hydroxylated α-cristobalite SiO2(101) with 4.9 single silanols per nm², reaction O-H* + HfCp(NMe2)3 → O-Hf(NMe2)3* + CpH (first ligand exchange), 1.63 nm² simulation cell; rev-vdW-DF2//r2SCAN+rVV10 (remark: not checked against measurements; includes a rearrangement after desorption; other bonds change too); energy required to desorb the gaseous product -0.51 eV